{"formula": "Mg3Cu2Tl", "sg": "P4/mmm, No. 123", "xc": "TM", "remark": "doubtful: the cell isn't fully relaxed", "calculated E_gap [eV]": 0.0}
{"formula": "HfZr3P4", "sg": "Pm-3m", "xc": "r2SCAN-L", "calculated E_gap [eV]": 0.0}